hafnium nitride (Fm3̄m), Li diffusing by the vacancy mechanism, substituting for Hf, as a complex with a vacant Hf site
functional: RPBE on r2SCAN geometries
remark: the same calculation in r2SCAN missed its lab check
diffusion activation energy at constant vacancy concentration: 3.40 eV

Ni3InN (Pm-3m), r2SCAN structure
functional: LAK + Boltzmann transport with a constant mean free path
remark: not checked against measurements
transverse orbital magnetoresistance ratio averaged over three axes for field times mean free path of 100 T nm: 0.90 %
transverse orbital magnetoresistance ratio averaged over three axes for field times mean free path of 1000 T nm: 55 %
longitudinal orbital magnetoresistance Δρ/ρ at Bℓ = 100 T nm, averaged over three axes: 0.38 %
longitudinal orbital magnetoresistance Δρ/ρ at Bℓ = 1000 T nm, averaged over three axes: 6.2 %

N on O's site in a stack of amorphous SiO2 between W(110) electrodes with 1.8 more O per nm², 9.2 Å from the electrode's outer plane at interface 1, in the amorphous SiO2, at a site bonded to 2 Si, 8.8×10¹³ per cm²
functional: r²SCAN
remark: one site in one model
charge state q(EF = EF,electrode): -1 e
Bader electrons gained by the electrode from the defect: -0.38
Bader charge of the N atom: -2.32 e
distance from the N atom to its nearest bonded neighbour, Si: 1.62 Å

atomic Br adsorbed on Al/Sc-terminated Al3Sc(111) precovered with 13.8 Al per nm², slab cell with a surface area of 1.16 nm²
functional: optB88-vdW//rev-vdW-DF2
remark: the same calculation in rev-vdW-DF2 missed its lab check on clean surfaces
ΔE_ads (negative for stable adsorption): -3.20 eV
change in E_ads with respect to the pristine surface (positive = less strongly bound): 0.36 eV